Computed values

crystal; system; functional; remark; result; measured
amorphous Sr₀.₆Hf₀.₄O₁.₄/SiGe gate stack; -; r2SCAN with hybrid band edges; "a learned potential made the glass; this method failed its lab check"; "CBO (Sr₀.₆Hf₀.₄O₁.₄ relative to SiGe) 1.91 eV; VBO (hole barrier) 2.78 eV"; -
NbC (100)/single-layer WSSe (S side down) junction; -; r2SCAN+rVV10 with HSE06 band edges; this method failed a lab check: a barrier's change between two contacts, against spectra; "barrier height ΦBn 0.192 eV; barrier height ΦBp 1.738 eV"; -
V3Ir on GaN(000-1); -; r2SCAN with HSE06 band edges; this method failed its lab check; "barrier height ΦBn 0.95 eV; barrier height ΦBp 2.20 eV"; -
VSe₂/single-layer SnO junction; -; r2SCAN+rVV10 with HSE06 band edges; this method failed a lab check: a barrier's change between two contacts, against spectra; "barrier height ΦBn 2.717 eV; barrier height ΦBp 1.271 eV"; -
film of fcc Cu (111) on monoclinic Ga₂O₃ (100); -; r2SCAN+rVV10 with HSE06 band edges; this method failed a lab check: a barrier's change between two metals on one substrate; "barrier height ΦBn 0.56 eV; barrier height ΦBp 3.61 eV"; Cu on Ga2O3 (β): Schottky barrier for electrons = 1.32 eV (film, 1.6e+18 carriers per cm³, n-type, sputtered contact on PLD epilayer, ideality factor 1.03, I-V)
Pt (001)/bixbyite-type In₂O₃ (110); -; r2SCAN+rVV10 with HSE06 band edges; -; barrier height ΦBn 0.24 eV; -
Sb in place of Si at the interface of NiSi(010) on Si(001); 1.69×10¹⁴ per cm²; HSE06; "an idealized interface; the same calculation in r2SCAN failed its lab check"; "electron barrier height 0.43 eV; SBH for holes 0.72 eV"; -
Os(0001) on Sr2TiO4(001) (K2NiF4 structure); -; r2SCAN+rVV10 with HSE06 band edges; the interface didn't stay intact; barrier height ΦBn 1.60 eV; -